{"compound": "tetragonal BaMg₂Au₃", "space_group": "P4/mmm", "method": "PET-OMat-S (machine-learned potential)", "elastic constant C44 [GPa]": 21.20, "Poisson's ratio (Hill average)": 0.332, "longitudinal speed of sound in a polycrystal [km/s]": 2.884, "transverse speed of sound in a polycrystal [km/s]": 1.447, "elastic Debye temperature [K]": 171.6}
{"compound": "rhombohedral Ba₂Rh₂Zn", "space_group": "R3̄m", "method": "MACE-MPA-0 (machine-learned potential)", "elastic constant C44 [GPa]": 1.83, "Poisson's ratio (Hill average)": 0.298}